Computed values

When NiAu3In2 (P-3m1) is calculated with PET-OMat-S (machine-learned potential), the E_form is -0.06 eV/atom.
When K3RbCl4F4 (Amm2) is calculated with MS0, the E_form is -1.89 eV/atom.
We ran DFT-LDA on Ge5S4Te (R-3m) (remark: doubtful: it includes the strain energy of another functional's geometry) and found that its E_form is -0.39 eV/atom.
When Hf3TeSe2H3I3 (Cm) is calculated with r2SCAN meta-GGA (remark: doubtful: it includes the strain energy of another functional's geometry), the E_form is -1.04 eV/atom.
When Rb4HI3 (Cmmm) is calculated with DFT (PBEsol), the E_form is -1.24 eV/atom.
When LiBaSrO6I (R3) is calculated with r2SCAN meta-GGA (remark: doubtful), the E_form is -2.04 eV/atom.
When ScNi2Si2 (I4/mmm) is calculated with RPA@r2SCAN, the E_form is -0.70 eV/atom.
We ran r2SCAN meta-GGA on TaNb2Mo2Rh (I4mm) and found that its E_form is -0.26 eV/atom.
We ran HSE06 hybrid DFT on Pb5Ge2Si3 (R3m) (remark: doubtful: it includes the strain energy of another functional's geometry) and found that its E_form is 0.35 eV/atom.
When CaCdYZn (P4mm) is calculated with LAK (remark: doubtful: it includes the strain energy of another functional's geometry), the E_form is -0.31 eV/atom.
We ran HSE06 hybrid DFT on Ag3Te2 (P-3m1) and found that its E_form is -0.07 eV/atom.
We ran MACE-MPA-0 (machine-learned potential) on VPd2Pt (P4/mmm) and found that its E_form is -0.31 eV/atom.
When Li2GeTe3 (Imm2) is calculated with DFT-LDA (remark: doubtful: it includes the strain energy of another functional's geometry), the E_form is -0.45 eV/atom.
We ran PET-MAD-S 1.6 (machine-learned potential) on LaYPtCu (Amm2) and found that its E_form is -0.79 eV/atom.
When Li2Al2SSe3 (C2) is calculated with r2SCAN meta-GGA, the E_form is -1.32 eV/atom.
We ran r2SCAN+SOC on Ca3La2 (R-3m) and found that its E_form is 0.02 eV/atom.